Computed values

| Compound | Space group | System | observed | Method | Work function Φ [eV] |
|---|---|---|---|---|---|
| TiGe2 | Immm | (010) surface, 5.3 Å film | - | GGA-PBEsol | 4.3 |
| Mo<sub>3</sub>NbO<sub>8</sub> | - | 2D slab | - | GGA-PBEsol | 7.3 |
| Ge2SiC | R3m | (11-20) surface, 8.8 Å film | - | rSCAN | 4.7 |
| indium monobismuthide (InBi) | P4/nmm | (100) slab, d<sub>slab</sub> = 7.3 Å | - | RPBE | 3.6 |
| (0001) NiPt<sub>2</sub> surface | P-3m1 | d<sub>slab</sub> = 19.4 Å | - | WC | 5.5 |
| (010) Ta<sub>2</sub>HfV<sub>2</sub>C<sub>5</sub> surface | Imm2 | d<sub>slab</sub> = 8.8 Å | - | GGA-PBE | 3.8 |
| (11-20) δ-tungsten mononitride surface | - | d<sub>slab</sub> = 5.7 Å | WN (phase not stated): work function = 5 eV (capacitor top electrode material) | GGA-PBE | 4.4 |
| CsTaTe3(10-10) surface | P63/mmc | 13.8 Å slab | - | WC | 3.6 |